* Si(111), with one H on each top Si atom, etch step (*Si)SiH(OH)2 → *SiH + Si(OH)2(g) (Si(OH)2 leaving), 1.15 nm² cell: r2SCAN+rVV10 ΔE$_{ZPE}$ for the activation barrier -0.07 eV, zero-point correction to the reaction energy to the separated products -0.07 eV
* AlMe2Cl adsorbed on hydroxylated α-Al2O3(0001), with 5.1 terminal OH and 5.1 bridging OH per nm², coverage 0.73 per nm², intact: HSE06-D3//r2SCAN+rVV10 (remark: not checked against measurements; counts from the monomer, though the vapour can be largely dimers) adsorption energy (negative if bound) -1.94 eV
* dissociation of adsorbed CH$_{2}$NCH into adsorbed CHNCH and H on Ir(111): harmonic transition-state theory on rev-vdW-DF2 (remark: this method missed its lab check on barriers) log10 of the rate constant of the forward reaction in s⁻¹ at 200 °C 5.8, log10 of the rate constant of the forward reaction in s⁻¹ at 300 °C 7.1, log10 of the rate constant of the forward reaction in s⁻¹ at 400 °C 8.0, log10 of the backward rate constant in site⁻¹ s⁻¹ at 300 °C and unit coverages 8.2
* amorphous oxide of In and Zn in the atomic ratio 1:3, O atom (neighbours Zn at 1.90 Å (which has 4 O), Zn at 2.04 Å (5 O), In at 2.09 Å (5 O), Zn at 2.22 Å (5 O)), defect-free, quenched sample 2, 1 eV broadening, energy scale calibrated to ZnO's measured peak: LAK with a full core hole on r2SCAN geometries (remark: such values missed their lab check; a learned potential made the glass) E$_{onset}$ (O K-edge, σ = 0.25 Mb) 531.57 eV, centroid energy of the O K-edge absorption spectrum between 528 and 548 eV 538.48 eV, X-ray absorption peak energy E$_{p}$ (O K edge, 1st of 2 peaks) 533.3 eV, position of the 2nd of 2 oxygen K-edge absorption peaks 539.0 eV
* W-substituted orthorhombic Pca2_1 Hf$_{0.5}$Zr$_{0.5}$O$_{2}$ (W on 12.5% of cation sites) compensated by vacancies on 6.25% of cation sites, stress-free, one quasi-random Zr14Hf12W4O64 cell, single domain, axis 1 the long one and 3 along the polarization as counted from fluorite: hybrid DFT (HSE06) (remark: not checked against measurements; the polar phase is strongly distorted; uncertain, as one strain is very soft; functionals disagree widely) d33 -11.3 pm/V
* methylated amorphous SiO$_{2}$ with 2.8 × 10¹⁴ Si-CH$_{3}$/cm² and 1.4 × 10¹⁴ OH/cm² (SiOCH model), reaction OH* + triazole → C2H2N3* + H2O (triazole = 1,2,4-triazole), 1.45 nm² cell: optB88-vdW//r2SCAN+rVV10 (remark: not checked against measurements; one patch of a glass that a learned potential made; the slab may have a lower form) ΔE, separated reactants → adsorbed products 0.15 eV, reaction energy from the separated reactants to the separated products 0.35 eV, desorption energy E$_{des}$ of the gas-phase product 0.20 eV
* InGaZnO$_{4}$ (amorphous), O atom (bonded to 1 Ga and 2 Zn; 2.71 Å from the defect) at interstitial H (charge -1; as H on metal; nearest metals Zn at 1.7 Å, In at 1.9 Å, Zn at 2.7 Å, In at 2.9 Å and Ga at 3.3 Å): DFT (r2SCAN) (remark: not checked against measurements; a learned potential made the glass; usually not the lowest form at this charge; includes a lasting rearrangement of the glass; without the cell's charged background, about 0.2 eV higher per unit of positive charge; with the core hole its sign may differ) initial-state contribution to the O 1s binding energy shift from the average over O atoms in the defect-free film 0.15 eV, initial-state ΔBE(O 1s) vs. the same atom without the defect -0.23 eV
* free pair of neutral fluorine and rubidium atoms, lowest electronic state found, relative to the separate atoms: scalar-relativistic MP2 (remark: not checked against measurements) pair interaction energy at an interatomic distance of 0.15 Å 11002.5 eV, pair interaction energy at an interatomic distance of 0.2 Å 6430.2 eV, pair interaction energy at an interatomic distance of 0.25 Å 4101.4 eV, pair interaction energy at an interatomic distance of 0.3 Å 2699.5 eV, pair interaction energy at an interatomic distance of 0.35 Å 1837.6 eV, pair interaction energy at an interatomic distance of 0.4 Å 1292.8 eV
* interstitial H in amorphous In-Ga-Zn oxide (In:Ga:Zn = 2:1:1), mean over samples: HSE06 (relaxed in HSE06) (remark: a learned potential made the glass; not checked against measurements; the RPA puts such levels lower in energy) +1/-1 charge-state transition level measured downward from the CBM (each charge at its preferred site, non-hydride configurations excluded at -1) -0.96 eV
* amorphous In-Zn oxide (In:Zn = 5:1), In atom (bonded to 5 O at 2.04 to 2.56 Å), defect-free, quenched sample 1: HSE06 on r2SCAN geometries (remark: such values missed their lab check, which had only other elements; a learned potential made the glass) C_Q(¹¹⁵In) 361 MHz
* Si dangling bond (backed by two Si and one Ge) with added F near the interface of HfO2/SiO2 on Si0.5Ge0.5(001) strained to Si, 0.6 Å into the Si0.5Ge0.5 from interface 1, the upper (001) face of Si0.5Ge0.5 against SiO2: HISS (remark: one site in one model; the site was built around H, so may be tight; a lower structure may be missing; not checked against measurements) detachment energy of fluorine as a free atom, with the charge state staying at 0 5.78 eV, fluorine binding energy referenced to the free atom (Fermi energy at the Si$_{0.5}$Ge$_{0.5}$ valence-band maximum, positive if favourable) 5.78 eV, binding energy relative to an isolated F atom with the Fermi level at midgap of Si$_{0.5}$Ge$_{0.5}$ (positive = bound) 5.78 eV, BE w.r.t. free F atom (positive = bound, E$_{F}$ at Si$_{0.5}$Ge$_{0.5}$ CB edge) 5.41 eV
* MoO$_{2}$Cl$_{2}$ adsorbed on the clean Ru(0001) surface, coverage 0.99 per nm², intact: r2SCAN+rVV10 (remark: this method missed its lab check; partly dissociated, with a bond stretched by over 18%; at best metastable, as a reacted form is lower in r2SCAN+rVV10) adsorption energy (negative if bound) -3.69 eV
* the gas-phase dissociation InCl3(NCMe)⁻ (in loosely held pieces) → InCl2(NCMe) + Cl⁻, NCMe: acetonitrile: ωB97M-V//ωB97X-D3(BJ) (remark: not checked against measurements) E$_{diss}$ at 0 K 2.41 eV
* one Br atom in Cu(111) (substitutional site, top surface layer), Br relaxes off the site: r2SCAN+rVV10 on rescaled rev-vdW-DF2 geometries (remark: the same calculation in rev-vdW-DF2 missed its lab check on pure metals) substitution energy of Br for Cu (Br referenced to gas-phase HBr minus ½ H$_{2}$, Cu to solid Cu) -0.94 eV, E$_{seg}$ (vs. equivalent site 4.1 Å deep, negative when this site is preferred) -3.54 eV
* reaction MoCp(CO)2(NO)* → MoCp(CO)(NO)* + CO* on Mo(321): RPBE//rev-vdW-DF2 (remark: this method puts whole depositions too far uphill) energy change of the surface reaction, each species adsorbed on its own -0.33 eV
* Ga$_{2}$O$_{3}$ (amorphous), O atom (neighbours Ga at 1.81 Å (which has 4 O), Ga at 1.96 Å (5 O), Ga at 2.07 Å (4 O); 2.69 Å from the defect) at interstitial H (charge -1; as H on metal; nearest metals Ga at 1.5 Å, Ga at 2.9 Å, Ga at 2.9 Å, Ga at 3.0 Å and Ga at 3.3 Å): LAK on r2SCAN geometries (remark: such values missed their lab check; a learned potential made the glass; usually not the lowest form at this charge) electric quadrupole coupling constant C_Q of the O-17 nucleus -5.66 MHz, electric field gradient asymmetry parameter 0.78